Calculated properties

We ran r²SCAN on V<sub>3</sub>Fe<sub>5</sub> (space group R32) (remark: doubtful) and found that its DOS within ~0.2 eV of E<sub>F</sub> is 0.551 states/eV per atom, its spin polarization P close to the Fermi level is -4.53 % and its largest on-site spin moment is 2.458 μ_B.
We ran r²SCAN on Sr<sub>2</sub>IrO<sub>3</sub> (space group Immm) and found that its DOS within ~0.2 eV of E<sub>F</sub> is 0.255 states/eV per atom.
We ran PBEsol on MgZrAuZn (space group F-43m) and found that its DOS within ~0.2 eV of E<sub>F</sub> is 0.414 states/eV per atom, its average band velocity magnitude at E<sub>F</sub> is 5.623 10⁵ m/s, its polycrystalline shear modulus in the Voigt-Reuss-Hill approximation is 43.69 GPa, its Young's modulus (Voigt–Reuss–Hill average) is 116.0 GPa, its elastic constant C<sub>11</sub> is 142.9 GPa and its elastic constant C<sub>12</sub> is 96.81 GPa.
When Ru2O3 (space group R-3c) is calculated with SCAN+rVV10, the DOS within ~0.2 eV of E<sub>F</sub> is 0.405 states/eV per atom.
We ran LDA on Sr<sub>2</sub>Au<sub>3</sub>Ge (space group R-3m) (+1.5% (0001) biaxial strain) and found that its DOS within ~0.2 eV of E<sub>F</sub> is 0.407 states/eV per atom.
When ZnRuAs (space group P4/nmm) is calculated with r²SCAN, the DOS within ~0.2 eV of E<sub>F</sub> is 0.414 states/eV per atom, the Drude plasma energy ħω_p averaged over directions is 4.371 eV, the unscreened plasma energy in the basal plane is 4.603 eV, the free-carrier plasma energy in the c direction is 3.868 eV, the (ρλ)_avg over directions is 14.54 10⁻¹⁶ Ω m² and the ρλ figure of merit for basal-plane transport is 13.00 10⁻¹⁶ Ω m².
We ran rev-vdW-DF2 on Ba2Zn3Ag (space group R-3m) and found that its DOS within ~0.2 eV of E<sub>F</sub> is 0.926 states/eV per atom.
We ran MS-B86bl on Ga<sub>5</sub>PBi<sub>2</sub>Sb<sub>2</sub> (space group R3m) and found that its DOS within ~0.2 eV of E<sub>F</sub> is 0.075 states/eV per atom.
We ran LAK on L12 Pd<sub>3</sub>Ag (-2.25% (001) biaxial strain) and found that its DOS within ~0.2 eV of E<sub>F</sub> is 0.958 states/eV per atom.
We ran LAK on Mo2Ru4AgAl (space group R-3m) (-3.6% uniaxial strain along [0001]) and found that its DOS within ~0.2 eV of E<sub>F</sub> is 0.259 states/eV per atom.
When TbSBr (space group Pmmn) is calculated with LDA (VWN) (remark: not the ground state), the DOS within ~0.2 eV of E<sub>F</sub> is 4.877 states/eV per atom, the spin polarization P close to the Fermi level is -100 % and the largest on-site spin moment is 5.870 μ_B.
When Mo<sub>3</sub>S<sub>4</sub>Se<sub>2</sub> (space group Cm) is calculated with rVV10, the DOS within ~0.2 eV of E<sub>F</sub> is 0.455 states/eV per atom, the polycrystalline shear modulus in the Voigt-Reuss-Hill approximation is 25.12 GPa, the Young's modulus (Voigt–Reuss–Hill average) is 63.71 GPa and the ν (Hill average) is 0.268.
We ran rVV10 on CaMgZn<sub>2</sub>In (space group I-4m2) and found that its DOS within ~0.2 eV of E<sub>F</sub> is 0.518 states/eV per atom.
We ran PBEsol+SOC on Re<sub>2</sub>CoGa (space group F-43m) and found that its DOS within ~0.2 eV of E<sub>F</sub> is 0.475 states/eV per atom, its largest on-site spin moment is 1.312 μ_B and its largest single-atom μ<sub>orb</sub> (magnitude) is 0.075 μ_B.
We ran PBEsol on Ca2FeCo3Si2P2 (space group C2) (+2.4% biaxial strain in the (001) plane, other dimensions held) and found that its DOS within ~0.2 eV of E<sub>F</sub> is 0.524 states/eV per atom, its strain energy is 14.21 meV/atom and its mean in-plane stress (negative in compression) is 6.179 GPa.
We ran PBEsol on V3B4 (space group Immm) and found that its DOS within ~0.2 eV of E<sub>F</sub> is 0.402 states/eV per atom.
We ran LDA on MoNi<sub>3</sub> (space group Pmmm) and found that its DOS within ~0.2 eV of E<sub>F</sub> is 1.051 states/eV per atom and its average band velocity magnitude at E<sub>F</sub> is 2.902 10⁵ m/s.
We ran PBEsol on TiMo4AlC2 (space group P-6m2) (on the lattice of TiNb4AlC2) and found that its DOS within ~0.2 eV of E<sub>F</sub> is 0.730 states/eV per atom.
We ran TM on CuAg2Pd (space group I4/mmm) and found that its DOS within ~0.2 eV of E<sub>F</sub> is 0.303 states/eV per atom.
We ran PBEsol on VPd<sub>2</sub>Zn (space group P4/mmm) and found that its DOS within ~0.2 eV of E<sub>F</sub> is 0.617 states/eV per atom, its average band velocity magnitude at E<sub>F</sub> is 4.159 10⁵ m/s, its polycrystalline shear modulus in the Voigt-Reuss-Hill approximation is 86.56 GPa, its Young's modulus (Voigt–Reuss–Hill average) is 225.7 GPa, its elastic constant C<sub>11</sub> is 347.6 GPa and its elastic constant C<sub>12</sub> is 81.41 GPa.
When BaCu<sub>4</sub>As<sub>2</sub> (space group R-3m) is calculated with r²SCAN, the DOS within ~0.2 eV of E<sub>F</sub> is 0.233 states/eV per atom.
When Sr<sub>2</sub>MnO<sub>3</sub> (space group Immm) (-0.5% [010] uniaxial strain) is calculated with r²SCAN, the DOS within ~0.2 eV of E<sub>F</sub> is 0.107 states/eV per atom, the spin polarization P close to the Fermi level is 5.35 %, the largest on-site spin moment is 3.201 μ_B, the strain energy is 0.283 meV/atom and the uniaxial stress σ (positive in tension) is -1.051 GPa.
When GaAlAsBi (space group R3m) is calculated with PBEsol, the DOS within ~0.2 eV of E<sub>F</sub> is 0.077 states/eV per atom.
We ran r2SCAN+rVV10 on PdGa<sub>2</sub>S<sub>4</sub> (space group C2/m) (lattice parameters set to FeGa<sub>2</sub>S<sub>4</sub> values) and found that its DOS within ~0.2 eV of E<sub>F</sub> is 0.568 states/eV per atom.
When B2 TiCo (strained +6.75% in shear between [001] and [110]) is calculated with r2SCAN+rVV10, the DOS within ~0.2 eV of E<sub>F</sub> is 0.613 states/eV per atom, the average band velocity magnitude at E<sub>F</sub> is 4.164 10⁵ m/s, the spin polarization P close to the Fermi level is 66.18 %, the largest on-site spin moment is 1.357 μ_B, the strain energy is 17.44 meV/atom and the τ is 6.194 GPa.
When VW<sub>3</sub> (space group P4/mmm) is calculated with r2SCAN+D3(BJ), the DOS within ~0.2 eV of E<sub>F</sub> is 0.355 states/eV per atom, the average band velocity magnitude at E<sub>F</sub> is 7.352 10⁵ m/s, the Drude plasma energy ħω_p averaged over directions is 6.547 eV, the unscreened plasma energy in the basal plane is 6.474 eV, the free-carrier plasma energy in the c direction is 6.691 eV and the (ρλ)_avg over directions is 10.51 10⁻¹⁶ Ω m².
We ran BEEF-vdW on Sr3InO (space group Pm-3m) (on the lattice of Ba3InO) and found that its DOS within ~0.2 eV of E<sub>F</sub> is 0.811 states/eV per atom.
We ran SCAN on V<sub>4</sub>GaSi (space group P4/mmm) and found that its DOS within ~0.2 eV of E<sub>F</sub> is 0.694 states/eV per atom.
We ran r²SCAN on TaCu (space group P4/mmm) and found that its DOS within ~0.2 eV of E<sub>F</sub> is 0.820 states/eV per atom, its average band velocity magnitude at E<sub>F</sub> is 5.205 10⁵ m/s, its Drude plasma energy ħω_p averaged over directions is 6.946 eV, its unscreened plasma energy in the basal plane is 7.796 eV, its free-carrier plasma energy in the c direction is 4.817 eV and its (ρλ)_avg over directions is 6.551 10⁻¹⁶ Ω m².
When Au5In (space group P4/mmm) is calculated with OFR2, the DOS within ~0.2 eV of E<sub>F</sub> is 0.344 states/eV per atom.
We ran LDA on HfV<sub>2</sub>S<sub>6</sub> (space group P-31m) and found that its DOS within ~0.2 eV of E<sub>F</sub> is 0.637 states/eV per atom, its spin polarization P close to the Fermi level is 47.81 % and its largest on-site spin moment is 0.814 μ_B.
We ran MS0 on Al<sub>2</sub>TaC<sub>3</sub> (space group P-3m1) and found that its DOS within ~0.2 eV of E<sub>F</sub> is 0.271 states/eV per atom.